Crystal	Case	experiment	Method	Electron affinity χ [eV]
rutile-type SiO<sub>2</sub>	(0 0 1) face, 9.4 Å thick film	SiO2 (phase not stated): electron affinity = 0.9 eV	DFT-PBEsol	4.24